Calculations on calcium at an interstitial site (Caᵢ) in silicon-I (defect charge +1, electron spin 1/2, point symmetry close to C_3v) with r2SCAN on HSE06 geometries (remark: probably depends on the cell's size) yield a net unpaired spin on all calcium atoms combined of 0.07 electrons and a net unpaired spin on all silicon atoms combined of 0.93 electrons.